At the transition-state theory on r2SCAN+rVV10 level, the reaction H* + H* → H2(g) (recombinative desorption) at neighbouring atoms of two dimers in one row (Si-H and Si-H) on hydrogen-terminated Si(001)-2×1 surface, in-plane strain −3.0% (positive = tensile) (cell cross-section 2.22 nm² parallel to the surface) (remark: this method missed its lab check on barriers) shows a base-10 logarithm of the barrier-crossing rate constant in s⁻¹ at 400 °C of -3.0, a base-10 logarithm of the barrier-crossing rate constant in s⁻¹ at 600 °C of 1.0, a base-10 logarithm of the barrier-crossing rate constant in s⁻¹ at 800 °C of 3.6 and a base-10 logarithm of the barrier-crossing rate constant in s⁻¹ at 1000 °C of 5.3.

According to transition-state theory on ωB97M-V//r2SCAN+rVV10 with a CCSD(T) cluster correction, the reaction N-SiH3* + NH3 + NH3 → N-SiH2(NH2)* + H2 + NH3 (co-reactant's ligand exchange; following N-H* + SiH3(NiPr2) → N-SiH3* + HNiPr2; the grafted Si is bonded to one NH of the surface) on β-Si₃N₄(0001) with mixed NH₂ (6.0 per nm²) and NH (6.0 per nm²) termination (cell cross-section 1.50 nm² parallel to the surface) (remark: r2SCAN+rVV10 missed its lab check on barriers) has a log10 of the rate constant in s⁻¹ from the adsorbed state at 100 °C of -8.8, a log10 of the rate constant in s⁻¹ from the adsorbed state at 200 °C of -5.1, a log10 of the rate constant in s⁻¹ from the adsorbed state at 300 °C of -2.7 and a log10 of the rate constant in s⁻¹ from the adsorbed state at 400 °C of -1.0.

At the transition-state theory on rev-vdW-DF2//r2SCAN+rVV10 level, the reaction O-Hf(NEt2)3* + H2S → O-Hf(NEt2)2(SH)* + HNEt2 (co-reactant's ligand exchange; following O-H* + Hf(NEt2)4 → O-Hf(NEt2)3* + HNEt2; the grafted Hf is bonded to one O and one OH of the surface) on α-cristobalite SiO2(101) with 4.9 single silanols per nm² (1.63 nm² cell) (remark: r2SCAN+rVV10 missed its lab check on barriers; a higher saddle may lie on the way; a lower path may exist) shows a log10 of the rate constant in s⁻¹ from the adsorbed state at 300 °C of 5.8 and a log10 of the rate constant in s⁻¹ from the adsorbed state at 400 °C of 6.9.

At the transition-state theory on HSE06-D3(BJ)//r2SCAN+rVV10 level, the reaction H* + H* → H2(g) (recombinative desorption) at two neighbouring atoms of a step's edge (Si-H and Si-H) on hydrogen-terminated 4H-SiC (0001̄) with bilayer-height steps (cell cross-section 2.62 nm² parallel to the surface) (remark: r2SCAN+rVV10 missed its lab check on barriers; a spin crossing wasn't calculated) shows a base-10 logarithm of the barrier-crossing rate constant in s⁻¹ at 1100 °C of 2.7, a base-10 logarithm of the barrier-crossing rate constant in s⁻¹ at 1350 °C of 4.6 and a base-10 logarithm of the barrier-crossing rate constant in s⁻¹ at 1600 °C of 5.9.

According to transition-state theory on ωB97M-V//r2SCAN+rVV10, the ligand transfer F* + AlCl(CH3)2 → Cl* + AlF(CH3)2, which hands Cl to a top Zr atom (originally bonded to 6 F) on (100) surface of β-ZrF₄ (simulation cell with a 1.54 nm² cross-section parallel to the surface) (remark: r2SCAN+rVV10 missed its lab check on barriers; a higher saddle may lie on the way; a lower path may exist; the products lie above the transition state) has a log10 of the rate constant (s⁻¹) from the adsorbed state at 150 °C of 9.1, a log10 of the rate constant (s⁻¹) from the adsorbed state at 250 °C of 9.7 and a log10 of the rate constant (s⁻¹) from the adsorbed state at 350 °C of 10.2.

According to transition-state theory on HSE06-D3(BJ)//r2SCAN+rVV10, the reaction PH3(g) → PH2* + H* (dissociative adsorption) at the two atoms of one dimer (bare Si and bare Si) on clean Si(001)-2×1 having a lone germanium atom in the subsurface position just under the site (cell cross-section 2.36 nm² parallel to the surface) (remark: r2SCAN+rVV10 missed its lab check on barriers) has a log10 of the rate constant in s⁻¹ from the adsorbed state at 400 °C of 7.2, a log10 of the rate constant in s⁻¹ from the adsorbed state at 600 °C of 8.4, a log10 of the rate constant in s⁻¹ from the adsorbed state at 800 °C of 9.2 and a log10 of the rate constant in s⁻¹ from the adsorbed state at 1000 °C of 9.7.

At the transition-state theory on rev-vdW-DF2//r2SCAN+rVV10 level, the reaction C5H5* + H* → CpH (ligand's removal by adsorbed hydrogen; following CpH → C5H5* + H*) on unpassivated Rh(111) surface (cell cross-section 0.99 nm² parallel to the surface) (remark: not checked against measurements; its electronic state is in doubt; r2SCAN+rVV10's magnetism here may be an artefact; the products lie above the transition state) shows a base-10 logarithm of the barrier-crossing rate constant in s⁻¹ at 100 °C of 0.7, a base-10 logarithm of the barrier-crossing rate constant in s⁻¹ at 200 °C of 3.4, a base-10 logarithm of the barrier-crossing rate constant in s⁻¹ at 300 °C of 5.1 and a base-10 logarithm of the barrier-crossing rate constant in s⁻¹ at 400 °C of 6.3.

At the transition-state theory on ωB97M-V//r2SCAN+rVV10 level, the ligand transfer F* + TiCl4 → Cl* + TiFCl3, which hands Cl to a top Hf atom (originally bonded to 5 F and 1 O) on a-HfO₂ surface, F surface density 6.7 nm⁻² (simulation cell with a 1.19 nm² cross-section parallel to the surface) (remark: r2SCAN+rVV10 missed its lab check on barriers; a higher saddle may lie on the way; a lower path may exist; a more strongly bound state lies off this path; much of the barrier may be the way back from a partly reacted state; one patch of a glass that a learned potential made; the barrier may be largely the molecule's release from another site; the products lie above the transition state; the surface is metastable, as it has a lower form) shows a log10 of the rate constant (s⁻¹) from the adsorbed state at 150 °C of 3.3, a log10 of the rate constant (s⁻¹) from the adsorbed state at 250 °C of 5.2 and a log10 of the rate constant (s⁻¹) from the adsorbed state at 350 °C of 6.5.

According to transition-state theory on HSE06-D3(BJ)//r2SCAN+rVV10, the reaction N-H* + Hf(NEtMe)4 → N-Hf(NEtMe)3* + HNEtMe (first ligand exchange) on AlN(101̄0) with Al-NH₂ and N-H surface groups, one on each top Al and N atom (cell cross-section 0.93 nm² parallel to the surface) (remark: r2SCAN+rVV10 missed its lab check on barriers; crowded by its periodic images) has a log10 of the rate constant in s⁻¹ from the adsorbed state at 100 °C of 3.5, a log10 of the rate constant in s⁻¹ from the adsorbed state at 200 °C of 5.5, a log10 of the rate constant in s⁻¹ from the adsorbed state at 300 °C of 6.8 and a log10 of the rate constant in s⁻¹ from the adsorbed state at 400 °C of 7.7.

According to transition-state theory on rev-vdW-DF2//r2SCAN+rVV10, the reaction CH3* + H* → CH4(g) (recombinative desorption) at two bonded surface atoms (Ga-CH3 and N-H) on otherwise clean GaN(10-10), with one Al atom in the nearest like top site that isn't bonded to the site (cell cross-section 1.32 nm² parallel to the surface) (remark: r2SCAN+rVV10 missed its lab check on barriers) has a base-10 logarithm of the barrier-crossing rate constant in s⁻¹ at 700 °C of 1.7, a base-10 logarithm of the barrier-crossing rate constant in s⁻¹ at 900 °C of 3.7 and a base-10 logarithm of the barrier-crossing rate constant in s⁻¹ at 1100 °C of 5.1.

According to transition-state theory on RPBE//r2SCAN+rVV10, the etch step (*Ge)3GeF + HF(g) + H2O(g) → (*Ge)2GeF2 + *GeH + H2O(g) (HF breaking the Ge-Ge back bond, with H2O as the proton's relay) on Ge(111) with a single hydrogen atom chemisorbed on each first-layer germanium atom (computational cell spanning 1.25 nm² in the surface plane) (remark: r2SCAN+rVV10 missed its lab check on barriers) has a log10 of the rate constant in s⁻¹ for reaction from the adsorbed state at 25 °C of -30.4, a log10 of the rate constant in s⁻¹ for reaction from the adsorbed state at 250 °C of -12.6 and a log10 of the rate constant in s⁻¹ for reaction from the adsorbed state at 600 °C of -3.0.